{"compound": "rhombohedral lanthanum gallium oxide", "space_group": "#167", "system": "tellurium on the gallium site, 1/6 substitution", "method": "hybrid DFT (HSE06)", "remark": "doubtful: two programs disagree under PBEsol", "substitution energy E_sub [eV]": 5.90}
{"compound": "Au2PdSn", "space_group": "I-4m2", "system": "Cd substituting for Pd, 1 in 8", "method": "DFT-PBEsol", "substitution energy E_sub [eV]": 0.34}
{"compound": "Ti₂Ru₃Ga", "space_group": "#164", "system": "indium on the gallium site, 1/6 substitution", "method": "DFT (r2SCAN)", "substitution energy E_sub [eV]": 1.11}
{"compound": "Cu2BiO4", "space_group": "C2/c", "system": "Se substituting for Bi, 1 in 4", "method": "MACE-MPA-0 (machine-learned potential)", "substitution energy E_sub [eV]": 2.62}
{"compound": "La₃TiBi₅", "space_group": "#193", "system": "calcium on the lanthanum site, 1/12 substitution", "method": "hybrid DFT (HSE06)", "substitution energy E_sub [eV]": 0.88}
{"compound": "half-Heusler NiMnSb", "space_group": "#216", "system": "copper on the nickel site, 1/8 substitution", "method": "PET-OMat-S (machine-learned potential)", "substitution energy E_sub [eV]": 0.83}
{"compound": "sulfuric anhydride", "space_group": "#14", "system": "vanadium on the sulfur site, 1/8 substitution", "method": "r2SCAN+D3(BJ)", "substitution energy E_sub [eV]": -2.42}
{"compound": "Ti3Mo13", "space_group": "Amm2", "system": "Nb substituting for Mo (site 6 of 7), 1 in 26", "method": "vdW-DF3-opt2", "remark": "doubtful: it includes the strain energy of another functional's geometry", "substitution energy E_sub [eV]": 0.02}
{"compound": "ordered CdS₀.₅Se₀.₅", "space_group": "#2", "system": "chlorine on the sulfur site (site 1 of 2), 1/9 substitution", "method": "SevenNet-0 (machine-learned potential)", "remark": "doubtful", "substitution energy E_sub [eV]": -0.81}
{"compound": "CaIr2Sn2", "space_group": "Cmme", "system": "Sr substituting for Ca, 1 in 6", "method": "r2SCAN+SOC", "remark": "doubtful: it includes the strain energy of another functional's geometry", "substitution energy E_sub [eV]": -0.09}
{"compound": "Nb₄N₅", "space_group": "#87", "system": "indium on the niobium site, 1/16 substitution", "method": "AM05", "remark": "doubtful: it includes the strain energy of another functional's geometry", "substitution energy E_sub [eV]": 5.07}
{"compound": "Hf₂TiMoN₂", "space_group": "#38", "system": "boron on the nitrogen site (next to 4 Hf, 1 Mo and 1 Ti), 1/8 substitution", "method": "DFT-PBEsol", "substitution energy E_sub [eV]": 2.69}
{"compound": "B₃Si", "space_group": "#12", "system": "zinc on the boron site (site 4 of 4), 1/48 substitution", "method": "DFT (r2SCAN)", "substitution energy E_sub [eV]": 3.63}
{"compound": "TaWMo4Al2", "space_group": "R-3m", "system": "Zr substituting for Ta, 1 in 4", "method": "DFT (r2SCAN)", "substitution energy E_sub [eV]": 0.60}
{"compound": "NaHf2VF11", "space_group": "C2/m", "system": "Cl substituting for F (site 1 of 5), 1 in 22", "method": "DFT (r2SCAN)", "remark": "doubtful: two programs disagree under PBEsol", "substitution energy E_sub [eV]": 3.01}
{"compound": "WMoSe2Te2", "space_group": "P-3m1", "system": "Br substituting for Te (site 2 of 2), 1 in 16", "method": "rVV10", "substitution energy E_sub [eV]": -0.19}
{"compound": "CsLiHgSe₂", "space_group": "#67", "system": "gallium on the mercury site, 1/6 substitution", "method": "PET-OMat-S (machine-learned potential)", "substitution energy E_sub [eV]": 0.01}
{"compound": "HfAt4", "space_group": "P-1", "system": "Zr substituting for Hf, 1 in 6", "method": "DFT-PBEsol", "remark": "doubtful: it includes the strain energy of another functional's geometry", "substitution energy E_sub [eV]": -0.17}
{"compound": "Ge₆Si₅C", "space_group": "#6", "system": "arsenic on the germanium site (site 2 of 6), 1/12 substitution", "method": "DFT (LDA)", "remark": "doubtful: it includes the strain energy of another functional's geometry", "substitution energy E_sub [eV]": 0.16}
{"compound": "BaSi2", "space_group": "P4332", "system": "Se substituting for Si, 1 in 32", "method": "hybrid DFT (HSE06)", "remark": "doubtful: it includes the strain energy of another functional's geometry", "substitution energy E_sub [eV]": -0.48}
{"compound": "HfZr4Zn3", "space_group": "P4/mmm", "system": "Ti substituting for Zr (next to 4 Hf, 4 Zn and 4 Zr), 1 in 16", "method": "N12", "remark": "doubtful: it includes the strain energy of another functional's geometry", "substitution energy E_sub [eV]": 0.17}
{"compound": "Mn₃Co₄Si", "space_group": "#139", "system": "aluminum on the silicon site, 1/4 substitution", "method": "PET-OMat-S (machine-learned potential)", "substitution energy E_sub [eV]": 0.33}
{"compound": "Rb₂LaBiSe₄", "space_group": "#10", "system": "zinc on the bismuth site, 1/4 substitution", "method": "DFT (LDA)", "remark": "doubtful: it includes the strain energy of another functional's geometry", "substitution energy E_sub [eV]": 1.68}
{"compound": "BaZnIn₄", "space_group": "#11", "system": "europium on the barium site, 1/4 substitution", "method": "DFT (r2SCAN)", "substitution energy E_sub [eV]": 0.07}